First-principles data

Crystal & Space group & System & Functional & E$_{vac}$ − E$_{CBM}$ [eV] \\
\hline
GeSi$_{4}$C (010) surface & Cm, monoclinic & 7.2 Å film & DFT-PBE & 4.80 \\
AlGaAsSb (11-20) surface & R3m, rhombohedral & 4.2 Å film & DFT-PBE & 3.70 \\